a free-standing (010) film of 6 cation layers cut from monoclinic (P21/c) Hf0.5Zr0.5O2, Hf and Zr in alternate planes, with 2 NH3 taken up on each face per 27 Å² cell
functional: r2SCAN+rVV10
remark: not checked against measurements
longitudinal surface stress along the 5.11 Å edge of the surface cell (negative if compressive): -1.21 N/m
transverse surface stress (90° to the 5.11 Å cell axis, tensile > 0): 0.06 N/m
absolute shear surface stress along the 5.11 Å lattice vector: 0.12 N/m

aqueous complex formation ([Hg(H2O)6]^2+ + C2H7NO = [Hg(C2H7NO)(H2O)3]^2+ + 3 H2O), ligand, in any protonation state: ethanolamine
functional: ωB97M-V/C-PCM//B3LYP-D4 with no outer waters
remark: the same calculation in ωB97M-V/SMD missed its lab check
lg K for complex formation at 25 °C: 10.2

amorphous HfO2 with 6.7 OH per nm², reaction [C5H9O2]* + HfCp(NMe2)3 → NMe2* + [C5H9O2]Hf(C5H5)(NMe2)2* (HfCp(NMe2)3 = (cyclopentadienyl)tris(dimethylamido)hafnium) at a full inhibitor layer of pivalic acid (bound by tBuCOOH + OH* → C5H9O2* + H2O; 3.3 per nm²), less one molecule per cell,, 1.19 nm² cell, gas at 10 Pa
functional: transition-state theory on optB88-vdW//r2SCAN+rVV10
remark: not checked against measurements; a product has no bond to the surface, and might desorb; an unconfirmed saddle; one patch of a glass that a learned potential made; with estimated vibrations
log10(net TOF / s⁻¹) at 150 °C, without competing reactions: -15.0
log10(net TOF / s⁻¹) at 250 °C, without competing reactions: -12.8
log10(net TOF / s⁻¹) at 350 °C, without competing reactions: -11.7

free pair of neutral boron and cesium atoms, lowest electronic state found, relative to the separated-atom limit
functional: scalar-relativistic CCSD(T)
remark: not checked against measurements
interatomic potential energy U(r) at r = 2 Å: 1.087 eV
interatomic potential energy U(r) at r = 2.2 Å: 0.052 eV
interatomic potential energy U(r) at r = 2.4 Å: -0.502 eV

splitting of adsorbed Al(CH3CH(CH2)CH3)Cl2 into surface-bound Al(CH3CH(CH2)CH3)Cl and one chlorine adatom on the Al/Ni-terminated (110) face of NiAl
functional: rev-vdW-DF2
remark: this method missed its lab check
energy barrier for the surface reaction from the adsorbed initial state: 0.43 eV
transition-state level on the energy profile, with the gas-phase reactant as zero: -1.34 eV

wurtzite-phase GaN (0001) layer between two grounded C-terminated TiC (111) contacts, 8 cation layers thick, rock-salt TiC strained to match the film, single domain
functional: PBEsol on r2SCAN+rVV10 geometries
remark: the same calculation in HSE06 missed its lab check; an interface reacted; a band edge is near the Fermi level in r2SCAN+rVV10, so carriers may spill into the film; in GaN, electron barriers came out too high and hole barriers too low
conduction-band offset from the electrode Fermi level (P away from the interface): 0.10 eV
electron injection barrier at the electrode to which the polarization points: 1.60 eV
p-type SBH (polarization away from the interface): 1.78 eV
hole Schottky barrier height with polarization pointing toward the interface: 0.27 eV

diamond (carbon), substitutional sulfur dopant, q = +2, n_def = 1 × 10²⁰ cm⁻³, no scattering by free carriers
functional: HSE06 (partly with r2SCAN force constants) + T-matrix and Boltzmann transport
remark: the same calculation in r2SCAN missed its lab check on dopants that give free carriers; from a small supercell, whose images affect the defect strongly
mode-averaged phonon scattering rate at 4 THz due solely to defect-induced mass disorder: 0.12 ns⁻¹
mode-averaged phonon scattering rate at 6 THz due solely to defect-induced mass disorder: 0.75 ns⁻¹
mode-averaged phonon scattering rate at 8 THz due solely to defect-induced mass disorder: 3.1 ns⁻¹
mode-averaged phonon scattering rate at 12 THz due solely to defect-induced mass disorder: 42 ns⁻¹
mode-averaged phonon scattering rate at 16 THz due solely to defect-induced mass disorder: 130 ns⁻¹
mode-averaged phonon scattering rate at 24 THz due solely to defect-induced mass disorder: 63 ns⁻¹

cyclo[CCHCHCHCH] adsorbed on Rh(111) precovered with 4.0 CO per nm², 1.01 nm² surface supercell
functional: rev-vdW-DF2
net Bader charge of the adsorbate: -0.13 e
ΔΦ_ads: -0.75 eV
top harmonic vibrational frequency of the adsorbed species: 3119 cm⁻¹

gas-phase dissociative ionization e⁻ + SiH3(NEt2) → SiH2(NEt2) + H⁺ + 2 e⁻
functional: r2SCAN-D4//ωB97X-D3(BJ)
remark: not checked against measurements
thermodynamic threshold energy at 0 K: 17.16 eV

c-indium oxide, complex formed by a nitrogen-on-oxygen substitution and a germanium-on-indium substitution, charge +3, spin 1/2, on the In site with 6 O at a mean 2.19 Å, about C1 symmetry, nucleus: N with 1 O at 1.35 Å and 1 Ge at 1.87 Å, part of the defect and with the most spin
functional: HSE
¹⁴N isotropic hyperfine coupling constant: 30.6 MHz
axial part b of the ¹⁴N hyperfine interaction (A∥ = a_iso + 2b): 36.2 MHz
spin density integrated over the atom's Voronoi cell: 0.705 electrons
s contribution to the site's PAW-sphere spin magnetisation: 0.019 electrons
spin-up minus spin-down p occupation in the atom's PAW sphere: 0.465 electrons

*ScI3 + *H → *ScI2 + *HI on the mixed Al/Sc-terminated Al3Sc(111) surface
functional: rev-vdW-DF2
remark: this method puts whole depositions too far uphill
ΔEr (each adsorbed species calculated separately): 2.47 eV

4H-silicon carbide, rhenium-on-silicon substitution, at the 2b Wyckoff position with 4 C nearest neighbours, average distance 1.89 Å
functional: HSE
nearest-neighbour Re–C distance, charge state +2: 1.92 angstrom
Re displacement from the ideal lattice site, charge state +2: 0.01 angstrom
nearest-neighbour Re–C distance, charge state 0: 1.97 angstrom
Re displacement from the ideal lattice site, charge state 0: 0.05 angstrom
nearest-neighbour Re–C distance, charge state -1: 2.00 angstrom
Re displacement from the ideal lattice site, charge state -1: 0.08 angstrom

(101)-oriented α-cristobalite SiO2 with a single-silanol surface concentration of 4.9 × 10¹⁴ cm⁻², Br atom (bonded to Ti; one of 4 alike) of intact adsorbed TiBr4, adsorbate coverage of 0.61 per nm²
functional: HSE06 ΔSCF on r2SCAN+rVV10 geometries
remark: its lab check passed, but had no case like this
Br 3d5/2 core ionization energy (relative to the vacuum level of the surface with no adsorbate, calibrated using one experimental peak): 74.95 eV

a-Al2O3 (7.2 OH/nm²), reaction [C4H9O3P]H* + Mo(NtBu)2(NMe2)2 → [C4H9O3P]Mo(NtBu)2(NMe2)* + HNMe2 (Mo(NtBu)2(NMe2)2 = bis(tert-butylimido)bis(dimethylamido)molybdenum) at a full inhibitor layer of butylphosphonic acid (bound by BuPO3H2 + OH* → PC4H10O3* + H2O; 5.4 per nm²), 1.11 nm² surface unit cell
functional: HSE06-D3(BJ)//r2SCAN+rVV10
remark: not checked against measurements; one patch of a glass that a learned potential made; the reference layer relaxed to a lower form; the slab has a lower form
ETS − E(separated reactants): 0.54 eV

bare Ru(0001), reaction [C4H10O3P]H* + Hf(OtBu)4 → [C4H10O3P]Hf(OtBu)3* + tBuOH (Hf(OtBu)4 = tetrakis(tert-butoxo)hafnium) at a full inhibitor layer of butylphosphonic acid (bound by BuPO3H2 → PC4H10O3* + ½ H2; 5.7 per nm²), 1.57 nm² cell, gas at 10 Pa
functional: transition-state theory on optB88-vdW//r2SCAN+rVV10
remark: not checked against measurements; from a constrained structure, not a true saddle; its electronic state is in doubt; the final products' energy is unknown; the reference layer relaxed to a lower form; with estimated vibrations
log10(net TOF / s⁻¹) at 150 °C, without competing reactions: -49.8
log10(net TOF / s⁻¹) at 250 °C, without competing reactions: -41.3
log10(net TOF / s⁻¹) at 350 °C, without competing reactions: -35.5

Gd,Sc-codoped m-ZrO2 (P21/c), 3.12% Gd and 3.12% Sc per cation site, compensating V_O on 1.56% of O sites, fully relaxed, single Zr30GdScO63 SQS
functional: GGA-PBEsol
remark: not checked against measurements; 4f levels left out
computed VBM–CBM gap (counting any defect levels): 3.55 eV